1. orthorhombic barium copper oxide (Ba2CuO3) (Immm), F at the O position (F_O) (next to 2 Cu), sublattice concentration 1/15: hybrid DFT (HSE06) density of states within about 0.4 eV of the Fermi energy 0.019 states/eV per atom
2. Ni7In3 (C2/m), (100) surface, 6.5 Å film: r2SCAN+rVV10 computed band gap 0.0 eV
3. orthorhombic AgBiSBr2 (Cmcm), Cl at the S position (Cl_S), sublattice concentration 1/6: DFT (r2SCAN) (remark: doubtful: it includes the strain energy of another functional's geometry) substitution energy E_sub 0.2 eV
4. δ-AuSn, Ru at the Au position (Ru_Au), sublattice concentration 1/16: MACE-MPA-0 (machine-learned potential) substitution energy E_sub 0.3 eV
5. Ni3Si4 (R-3m): HISS density of states within about 0.4 eV of the Fermi energy 0.223 states/eV per atom
6. (1 0 0) tetragonal BaIr2BAs surface (I4mm), 9.9 Å thick: r2SCAN+SOC E_vac − EF 3.7 eV
7. rhombohedral titanium platinum nickel silicide (Ti2PtNiSi2) (R3m), Nb at the Ti position (Nb_Ti) (10-fold site), sublattice concentration 1/8: DFT (PBEsol) substitution energy E_sub 1.2 eV
8. monoclinic platinum telluride (PtTe5) (P2/m): hybrid DFT (HSE06) computed band gap 0.0 eV